When the reaction Hf(HN(CH3)2)(N(CH3)2)2CpN* → Hf(N(CH3)2)2CpN* + HN(CH3)2* on Hf/N-terminated HfN(100) is calculated with harmonic transition-state theory on RPBE//rev-vdW-DF2 (remark: the barrier may be far too high, as the path may not begin at the reactant's lowest pose), the log10 of the forward rate constant in s⁻¹ (200 °C) is 13.0, the log10 of the forward rate constant in s⁻¹ (300 °C) is 13.1, the log10 of the forward rate constant in s⁻¹ (400 °C) is 13.1 and the log10 of the backward rate constant in s⁻¹ (300 °C, per site at unit coverages) is 9.1.
We ran harmonic transition-state theory on r²SCAN+rVV10//rev-vdW-DF2 on the reaction Ru(C6H6)(chd)* → Ru(C6H6)* + chd* on Al-terminated RuAl(100) precovered with 1.2 chd per nm² (1.61 nm² cell, chd: 1,3-cyclohexadiene) (remark: the same calculation in rev-vdW-DF2 missed its lab check on clean surfaces' barriers; no saddle, and the path may rise further; may be too fast, as any rise to the separated fragments isn't counted) and found that its log10 of the forward rate constant in s⁻¹ (200 °C) is -25.0, its log10 of the forward rate constant in s⁻¹ (300 °C) is -18.5, its log10 of the forward rate constant in s⁻¹ (400 °C) is -14.0 and its log10 of the reaction probability per collision from the gas (300 °C, if the layer doesn't block it) is -28.9.
We ran harmonic transition-state theory on rev-vdW-DF2 on the reaction SiH3Cl* → SiH2Cl* + H* on Co/Si-terminated CoSi(100) precovered with 0.6 iPr-dad per nm² (1.56 nm² cell, iPr-dad: 1,4-diisopropyl-1,4-diazabutadiene) (remark: this method missed its lab check on clean surfaces' barriers; it may split as it lands) and found that its log10 of the forward rate constant in s⁻¹ (200 °C) is 10.4, its log10 of the forward rate constant in s⁻¹ (300 °C) is 10.9 and its log10 of the forward rate constant in s⁻¹ (400 °C) is 11.3.
We ran harmonic transition-state theory on rev-vdW-DF2 on the reaction Ru(C6H6)(chd)* + O* → Ru(cyclo[CH2CHCHCHCHCH])(C6H6)* + OH* on Ru(10-11) (chd: 1,3-cyclohexadiene) (remark: this method missed its lab check on barriers) and found that its log10 of the forward rate constant in s⁻¹ (200 °C, per site at unit coverages) is -8.0, its log10 of the forward rate constant in s⁻¹ (300 °C, per site at unit coverages) is -4.1 and its log10 of the forward rate constant in s⁻¹ (400 °C, per site at unit coverages) is -1.4.